Calculated properties

AlTi (space group No. 123), interstitial S atom (S_i), most stable site, S next to 4 Ti and 2 Al, S taken from S2 gas
functional: RPBE on rescaled r2SCAN geometries
remark: not checked against measurements; run without spin, though r2SCAN would give the crystal moments
E_sol (no ZPE): 0.07 eV
ΔE_sol (with r2SCAN ZPE correction): 0.13 eV

bixbyite Dy2O3, interstitial Cl atom (Cl_i)
functional: r2SCAN
Bader charge of the Cl atom in charge state +1: 0.02 e

atomic C on the Ni/Si-terminated NiSi(111) surface, axes b < a < c, 1.3 C atoms/nm², most stable site
functional: rev-vdW-DF2
C vibrational frequency (lowest of three modes, frozen lattice): 424 cm⁻¹
C vib. freq. (fixed host, 2nd highest of 3 modes): 611 cm⁻¹
vibrational wavenumber of C in the frozen host (highest of its three modes): 707 cm⁻¹

single gas-phase pair of neutral Ag and Cd atoms, lowest electronic state found, relative to the separate atoms
functional: scalar-relativistic MP2
remark: not checked against measurements
pair potential V(r) at r = 0.9 Å: 394.2 eV
pair potential V(r) at r = 1 Å: 254.7 eV
pair potential V(r) at r = 1.1 Å: 166.6 eV
pair potential V(r) at r = 1.2 Å: 110.7 eV
pair potential V(r) at r = 1.4 Å: 47.21 eV
pair potential V(r) at r = 1.5 Å: 30.25 eV

amorphous oxide with a metal composition of In:Ga:Zn = 2:1:2, O atom (neighbours Ga at 1.82 Å (which has 4 O), Ga at 1.85 Å (5 O), Zn at 2.10 Å (5 O); 3.34 Å from the defect) at an O vacancy holding one H (charge +1; as H on metal; the missing O was bonded to 2 In and 2 Zn; nearest metals In at 2.1 Å, In at 2.3 Å, Zn at 2.5 Å, Zn at 3.1 Å and In at 3.7 Å)
functional: HSE06 ΔSCF on r2SCAN geometries
remark: not checked against measurements; a learned potential made the glass; without the cell's charged background, about 0.2 eV higher per unit of positive charge
O 1s chemical shift in binding energy, referenced to the average of all O sites in the defect-free film: -0.18 eV

gas-phase reaction Cr(PF3)3 → Cr(PF3)2 + PF3
functional: a collision-limit estimate on r2SCAN-D4//PBE0-D3(BJ)
remark: not checked against measurements; a ground state's spin is unsure
common logarithm of an upper bound on the high-pressure-limit rate constant in s⁻¹ at 200 °C: 4.4
common logarithm of an upper bound on the high-pressure-limit rate constant in s⁻¹ at 300 °C: 6.8
common logarithm of an upper bound on the high-pressure-limit rate constant in s⁻¹ at 400 °C: 8.5

gas-phase dissociation Cu(NEtMe) → Cu + NEtMe
functional: r2SCAN-D4//ωB97X-D3(BJ)
remark: not checked against measurements
bond dissociation energy at 0 K: 1.94 eV

gas-phase silylation CoCp(CO)2 + SiH4 → Co(SiH3)(CO)2 + CpH
functional: ωB97X-D3(BJ)
S(TS) − S(separated reactants) at 298 K and 1 bar on the triplet path: -108.4 J/(mol K)
ZPE correction to ΔH‡ (triplet surface, relative to separated reactants): -10.3 kJ/mol